Computed values

Task: estimate the r²SCAN result for Pd5In (space group C2/m).
Answer: nearest neighbours (Pd–Pd) 2.78 Å and nearest neighbours (Pd–In) 2.81 Å